Relaxed structures from a DFT study of BF3 adsorbed on Rh(100)

They can include metastable forms and reference structures, such as a clean host or a free molecule. Learned potentials proposed many of the starting structures, and made any amorphous part.

A slab (BF3Rh80), relaxed in rev-vdW-DF2 with the first 48 atoms held:
84
Lattice="10.7803 0 0 0 10.7803 0 0 0 25" pbc="T T F"
Rh 0 0 6
Rh 2.695 0 6
Rh 5.39 0 6
Rh 8.085 0 6
Rh 0 2.695 6
Rh 2.695 2.695 6
Rh 5.39 2.695 6
Rh 8.085 2.695 6
Rh 0 5.39 6
Rh 2.695 5.39 6
Rh 5.39 5.39 6
Rh 8.085 5.39 6
Rh 0 8.085 6
Rh 2.695 8.085 6
Rh 5.39 8.085 6
Rh 8.085 8.085 6
Rh 1.347 1.347 7.906
Rh 4.043 1.347 7.906
Rh 6.738 1.347 7.906
Rh 9.433 1.347 7.906
Rh 1.347 4.043 7.906
Rh 4.043 4.043 7.906
Rh 6.738 4.043 7.906
Rh 9.433 4.043 7.906
Rh 1.347 6.738 7.906
Rh 4.043 6.738 7.906
Rh 6.738 6.738 7.906
Rh 9.433 6.738 7.906
Rh 1.347 9.433 7.906
Rh 4.043 9.433 7.906
Rh 6.738 9.433 7.906
Rh 9.433 9.433 7.906
Rh 0 0 9.811
Rh 2.695 0 9.811
Rh 5.39 0 9.811
Rh 8.085 0 9.811
Rh 0 2.695 9.811
Rh 2.695 2.695 9.811
Rh 5.39 2.695 9.811
Rh 8.085 2.695 9.811
Rh 0 5.39 9.811
Rh 2.695 5.39 9.811
Rh 5.39 5.39 9.811
Rh 8.085 5.39 9.811
Rh 0 8.085 9.811
Rh 2.695 8.085 9.811
Rh 5.39 8.085 9.811
Rh 8.085 8.085 9.811
Rh 1.347 1.347 11.734
Rh 4.043 1.347 11.734
Rh 6.737 1.347 11.734
Rh 9.432 1.347 11.734
Rh 1.348 4.043 11.733
Rh 4.042 4.042 11.734
Rh 6.737 4.043 11.734
Rh 9.432 4.043 11.734
Rh 1.347 6.737 11.734
Rh 4.044 6.739 11.733
Rh 6.738 6.737 11.734
Rh 9.433 6.738 11.734
Rh 1.347 9.433 11.734
Rh 4.042 9.433 11.734
Rh 6.738 9.433 11.734
Rh 9.433 9.433 11.734
Rh 0 0 13.557
Rh 2.695 0 13.557
Rh 5.39 0 13.557
Rh 8.085 0 13.557
Rh -0.001 2.694 13.556
Rh 2.695 2.696 13.558
Rh 5.39 2.695 13.557
Rh 8.085 2.695 13.557
Rh 0.001 5.39 13.558
Rh 2.694 5.389 13.556
Rh 5.39 5.39 13.557
Rh 8.085 5.39 13.557
Rh 0 8.085 13.557
Rh 2.695 8.085 13.557
Rh 5.39 8.085 13.557
Rh 8.085 8.085 13.557
F 2.11 2.978 16.826
B 1.668 4.227 16.804
F 0.366 4.469 16.83
F 2.529 5.234 16.822

A slab (BF3Rh80), relaxed in rev-vdW-DF2 with the first 48 atoms held:
84
Lattice="10.7803 0 0 0 10.7803 0 0 0 25" pbc="T T F"
Rh 0 0 6
Rh 2.695 0 6
Rh 5.39 0 6
Rh 8.085 0 6
Rh 0 2.695 6
Rh 2.695 2.695 6
Rh 5.39 2.695 6
Rh 8.085 2.695 6
Rh 0 5.39 6
Rh 2.695 5.39 6
Rh 5.39 5.39 6
Rh 8.085 5.39 6
Rh 0 8.085 6
Rh 2.695 8.085 6
Rh 5.39 8.085 6
Rh 8.085 8.085 6
Rh 1.347 1.347 7.906
Rh 4.043 1.347 7.906
Rh 6.738 1.347 7.906
Rh 9.433 1.347 7.906
Rh 1.347 4.043 7.906
Rh 4.043 4.043 7.906
Rh 6.738 4.043 7.906
Rh 9.433 4.043 7.906
Rh 1.347 6.738 7.906
Rh 4.043 6.738 7.906
Rh 6.738 6.738 7.906
Rh 9.433 6.738 7.906
Rh 1.347 9.433 7.906
Rh 4.043 9.433 7.906
Rh 6.738 9.433 7.906
Rh 9.433 9.433 7.906
Rh 0 0 9.811
Rh 2.695 0 9.811
Rh 5.39 0 9.811
Rh 8.085 0 9.811
Rh 0 2.695 9.811
Rh 2.695 2.695 9.811
Rh 5.39 2.695 9.811
Rh 8.085 2.695 9.811
Rh 0 5.39 9.811
Rh 2.695 5.39 9.811
Rh 5.39 5.39 9.811
Rh 8.085 5.39 9.811
Rh 0 8.085 9.811
Rh 2.695 8.085 9.811
Rh 5.39 8.085 9.811
Rh 8.085 8.085 9.811
Rh 1.347 1.347 11.734
Rh 4.042 1.348 11.734
Rh 6.738 1.347 11.733
Rh 9.433 1.348 11.734
Rh 1.347 4.043 11.734
Rh 4.042 4.043 11.734
Rh 6.738 4.043 11.734
Rh 9.433 4.043 11.734
Rh 1.347 6.738 11.734
Rh 4.043 6.738 11.734
Rh 6.738 6.738 11.734
Rh 9.433 6.737 11.734
Rh 1.348 9.433 11.735
Rh 4.042 9.432 11.734
Rh 6.737 9.433 11.734
Rh 9.434 9.432 11.733
Rh 0 0 13.557
Rh 2.695 0 13.557
Rh 5.392 0.001 13.558
Rh 8.084 0.001 13.556
Rh 0 2.695 13.557
Rh 2.695 2.695 13.557
Rh 5.389 2.695 13.556
Rh 8.086 2.694 13.558
Rh 0 5.39 13.557
Rh 2.695 5.39 13.557
Rh 5.39 5.39 13.557
Rh 8.085 5.39 13.557
Rh 0 8.085 13.557
Rh 2.695 8.085 13.557
Rh 5.39 8.085 13.557
Rh 8.085 8.085 13.557
F 7.917 0.146 16.821
F 5.645 0.456 16.822
B 6.87 0.957 16.799
F 7.05 2.269 16.821

A slab (BF3Rh80), relaxed in rev-vdW-DF2 with the first 48 atoms held:
84
Lattice="10.7803 0 0 0 10.7803 0 0 0 25" pbc="T T F"
Rh 0 0 6
Rh 2.695 0 6
Rh 5.39 0 6
Rh 8.085 0 6
Rh 0 2.695 6
Rh 2.695 2.695 6
Rh 5.39 2.695 6
Rh 8.085 2.695 6
Rh 0 5.39 6
Rh 2.695 5.39 6
Rh 5.39 5.39 6
Rh 8.085 5.39 6
Rh 0 8.085 6
Rh 2.695 8.085 6
Rh 5.39 8.085 6
Rh 8.085 8.085 6
Rh 1.347 1.347 7.906
Rh 4.043 1.347 7.906
Rh 6.738 1.347 7.906
Rh 9.433 1.347 7.906
Rh 1.347 4.043 7.906
Rh 4.043 4.043 7.906
Rh 6.738 4.043 7.906
Rh 9.433 4.043 7.906
Rh 1.347 6.738 7.906
Rh 4.043 6.738 7.906
Rh 6.738 6.738 7.906
Rh 9.433 6.738 7.906
Rh 1.347 9.433 7.906
Rh 4.043 9.433 7.906
Rh 6.738 9.433 7.906
Rh 9.433 9.433 7.906
Rh 0 0 9.811
Rh 2.695 0 9.811
Rh 5.39 0 9.811
Rh 8.085 0 9.811
Rh 0 2.695 9.811
Rh 2.695 2.695 9.811
Rh 5.39 2.695 9.811
Rh 8.085 2.695 9.811
Rh 0 5.39 9.811
Rh 2.695 5.39 9.811
Rh 5.39 5.39 9.811
Rh 8.085 5.39 9.811
Rh 0 8.085 9.811
Rh 2.695 8.085 9.811
Rh 5.39 8.085 9.811
Rh 8.085 8.085 9.811
Rh 1.348 1.347 11.734
Rh 4.043 1.347 11.734
Rh 6.738 1.348 11.734
Rh 9.433 1.347 11.734
Rh 1.348 4.043 11.733
Rh 4.042 4.042 11.734
Rh 6.738 4.043 11.734
Rh 9.433 4.042 11.734
Rh 1.347 6.737 11.734
Rh 4.043 6.738 11.733
Rh 6.738 6.737 11.734
Rh 9.432 6.739 11.733
Rh 1.347 9.433 11.734
Rh 4.043 9.433 11.734
Rh 6.738 9.433 11.734
Rh 9.433 9.433 11.734
Rh 0 0 13.557
Rh 2.695 0 13.557
Rh 5.39 0 13.557
Rh 8.085 0 13.557
Rh -0.001 2.695 13.556
Rh 2.696 2.695 13.557
Rh 5.39 2.695 13.557
Rh 8.085 2.695 13.557
Rh 0.002 5.389 13.557
Rh 2.693 5.389 13.557
Rh 5.39 5.39 13.557
Rh 8.085 5.39 13.557
Rh 0 8.085 13.557
Rh 2.695 8.085 13.557
Rh 5.39 8.085 13.557
Rh 8.085 8.085 13.557
F 1.377 3.1 16.826
B 1.348 4.424 16.796
F 0.187 5.062 16.818
F 2.481 5.111 16.811

A slab (BF3Rh80), relaxed in rev-vdW-DF2 with the first 48 atoms held:
84
Lattice="10.7803 0 0 0 10.7803 0 0 0 25" pbc="T T F"
Rh 0 0 6
Rh 2.695 0 6
Rh 5.39 0 6
Rh 8.085 0 6
Rh 0 2.695 6
Rh 2.695 2.695 6
Rh 5.39 2.695 6
Rh 8.085 2.695 6
Rh 0 5.39 6
Rh 2.695 5.39 6
Rh 5.39 5.39 6
Rh 8.085 5.39 6
Rh 0 8.085 6
Rh 2.695 8.085 6
Rh 5.39 8.085 6
Rh 8.085 8.085 6
Rh 1.347 1.347 7.906
Rh 4.043 1.347 7.906
Rh 6.738 1.347 7.906
Rh 9.433 1.347 7.906
Rh 1.347 4.043 7.906
Rh 4.043 4.043 7.906
Rh 6.738 4.043 7.906
Rh 9.433 4.043 7.906
Rh 1.347 6.738 7.906
Rh 4.043 6.738 7.906
Rh 6.738 6.738 7.906
Rh 9.433 6.738 7.906
Rh 1.347 9.433 7.906
Rh 4.043 9.433 7.906
Rh 6.738 9.433 7.906
Rh 9.433 9.433 7.906
Rh 0 0 9.811
Rh 2.695 0 9.811
Rh 5.39 0 9.811
Rh 8.085 0 9.811
Rh 0 2.695 9.811
Rh 2.695 2.695 9.811
Rh 5.39 2.695 9.811
Rh 8.085 2.695 9.811
Rh 0 5.39 9.811
Rh 2.695 5.39 9.811
Rh 5.39 5.39 9.811
Rh 8.085 5.39 9.811
Rh 0 8.085 9.811
Rh 2.695 8.085 9.811
Rh 5.39 8.085 9.811
Rh 8.085 8.085 9.811
Rh 1.348 1.348 11.734
Rh 4.043 1.348 11.734
Rh 6.738 1.347 11.734
Rh 9.433 1.348 11.734
Rh 1.347 4.043 11.734
Rh 4.043 4.043 11.734
Rh 6.738 4.043 11.734
Rh 9.433 4.042 11.734
Rh 1.348 6.738 11.734
Rh 4.043 6.738 11.734
Rh 6.737 6.738 11.734
Rh 9.431 6.736 11.733
Rh 1.348 9.433 11.733
Rh 4.043 9.433 11.734
Rh 6.738 9.433 11.734
Rh 9.433 9.433 11.734
Rh 2.696 0.001 13.555
Rh 5.39 0 13.557
Rh 8.085 0 13.557
Rh 0 2.695 13.557
Rh 2.695 2.695 13.557
Rh 5.39 2.695 13.557
Rh 8.085 2.695 13.557
Rh 0 5.391 13.557
Rh 2.695 5.39 13.557
Rh 5.39 5.39 13.557
Rh 8.085 5.39 13.557
Rh 0.002 8.087 13.556
Rh 2.694 8.085 13.558
Rh 5.39 8.085 13.557
Rh 8.086 8.085 13.557
Rh 0 10.779 13.558
F 0.105 8.22 16.822
F 2.347 8.703 16.812
B 1.086 9.109 16.794
F 0.807 10.403 16.817

A slab (BF3Rh80), relaxed in rev-vdW-DF2 with the first 48 atoms held:
84
Lattice="10.7803 0 0 0 10.7803 0 0 0 25" pbc="T T F"
Rh 0 0 6
Rh 2.695 0 6
Rh 5.39 0 6
Rh 8.085 0 6
Rh 0 2.695 6
Rh 2.695 2.695 6
Rh 5.39 2.695 6
Rh 8.085 2.695 6
Rh 0 5.39 6
Rh 2.695 5.39 6
Rh 5.39 5.39 6
Rh 8.085 5.39 6
Rh 0 8.085 6
Rh 2.695 8.085 6
Rh 5.39 8.085 6
Rh 8.085 8.085 6
Rh 1.347 1.347 7.906
Rh 4.043 1.347 7.906
Rh 6.738 1.347 7.906
Rh 9.433 1.347 7.906
Rh 1.347 4.043 7.906
Rh 4.043 4.043 7.906
Rh 6.738 4.043 7.906
Rh 9.433 4.043 7.906
Rh 1.347 6.738 7.906
Rh 4.043 6.738 7.906
Rh 6.738 6.738 7.906
Rh 9.433 6.738 7.906
Rh 1.347 9.433 7.906
Rh 4.043 9.433 7.906
Rh 6.738 9.433 7.906
Rh 9.433 9.433 7.906
Rh 0 0 9.811
Rh 2.695 0 9.811
Rh 5.39 0 9.811
Rh 8.085 0 9.811
Rh 0 2.695 9.811
Rh 2.695 2.695 9.811
Rh 5.39 2.695 9.811
Rh 8.085 2.695 9.811
Rh 0 5.39 9.811
Rh 2.695 5.39 9.811
Rh 5.39 5.39 9.811
Rh 8.085 5.39 9.811
Rh 0 8.085 9.811
Rh 2.695 8.085 9.811
Rh 5.39 8.085 9.811
Rh 8.085 8.085 9.811
Rh 1.348 1.347 11.734
Rh 4.042 1.348 11.734
Rh 6.737 1.347 11.734
Rh 9.433 1.347 11.734
Rh 1.347 4.043 11.734
Rh 4.042 4.043 11.734
Rh 6.737 4.043 11.734
Rh 9.433 4.043 11.733
Rh 1.349 6.739 11.733
Rh 4.043 6.737 11.734
Rh 6.737 6.738 11.734
Rh 9.432 6.738 11.734
Rh 1.347 9.433 11.734
Rh 4.043 9.433 11.734
Rh 6.738 9.433 11.734
Rh 9.433 9.433 11.734
Rh 0 0 13.557
Rh 2.695 0 13.557
Rh 5.39 0 13.557
Rh 8.085 0 13.557
Rh -0.001 2.697 13.558
Rh 2.695 2.695 13.557
Rh 5.39 2.695 13.557
Rh 8.085 2.694 13.556
Rh 2.695 5.39 13.557
Rh 5.39 5.39 13.557
Rh 8.086 5.391 13.557
Rh 10.779 5.389 13.557
Rh 0 8.085 13.557
Rh 2.695 8.085 13.557
Rh 5.39 8.085 13.557
Rh 8.085 8.085 13.557
F 10.359 2.957 16.82
B 9.801 4.158 16.799
F 8.482 4.276 16.824
F 10.563 5.241 16.821
